Calculations on a pair made of a N-for-C substitution and a Si-site vacancy in 4H-SiC [P63mc, no. 186] (4H polytype, charge 0, spin 3/2, on the hexagonal site of C and the quasi-cubic site of Si, about Cs symmetry, nucleus: Si with 4 C at 1.84 to 1.89 Å, 1.84 Å from the atom with the most spin, mean of 3 alike) with HSE06 (remark: a state with opposed spins is lower; not HSE06's ground state) yield a spin-up minus spin-down electron count in the atom's Voronoi cell of 0.009 electrons, a s contribution to the site's PAW-sphere spin magnetisation of -0.004 electrons, a p contribution to the site's PAW-sphere spin magnetisation of -0.008 electrons and a d-projected spin magnetization within the atom's PAW sphere of 0.011 electrons.
With DD-PBE0 on HSE06 geometries, we obtain for Ge on Si's site next to N on Si's site in diamond cubic Si [Fd-3m] (charge 0, spin 1/2, about C3v symmetry, nucleus: Si with 4 Si at 2.35 to 2.36 Å, 5.86 Å from the atom with the most spin, mean of 3 alike) (remark: sensitive to the k-mesh) a spin-up minus spin-down electron count in the atom's Voronoi cell of 0.019 electrons.
With r2SCAN on HSE06 geometries, we obtain for a N-site vacancy in beta-Si3N4 (charge -2, spin 1/2, on the N site with 3 Si at a mean 1.74 Å, about Cs symmetry, nucleus: Si with 3 N at 1.79 to 1.82 Å and 1 Si at 2.47 Å, 2.47 Å from the atom with the most spin, mean of 2 alike) a spin-up minus spin-down electron count in the atom's Voronoi cell of 0.182 electrons.
With r2SCAN on HSE06 geometries, we obtain for a pair made of a Sn-for-Si substitution and an O self-interstitial in low quartz (SiO2) (charge +1, spin 1/2, about C1 symmetry, nucleus: Si with 4 O at 1.58 to 1.74 Å, 2.32 Å from the atom with the most spin) a spin-up minus spin-down electron count in the atom's Voronoi cell of 0.000 electrons.
Calculations on a Sn-for-Hf substitution in monoclinic HfO2 (charge +1, spin 1/2, about C1 symmetry, nucleus: Sn with 7 O at 2.03 to 2.33 Å, part of the defect, 2.16 Å from the atom with the most spin) with PBEsol on HSE06 geometries yield a spin-up minus spin-down electron count in the atom's Voronoi cell of -0.004 electrons.